vdW-DF3-opt2 predicts that Ta2WSnSe8 in P3m1 has a volume of 22 Å³/atom.